Calculated properties

* amorphous HfO₂ surface bearing 6.7 OH per square nanometre, etch step *Hf + *OH + HI(g) → *Hf-I + H2O(g) (HI turning OH into H2O), simulation cell with a 1.19 nm² cross-section parallel to the surface: r2SCAN+rVV10 (remark: one patch of a glass that a learned potential made) length of the new Hf-I bond in the product 2.93 Å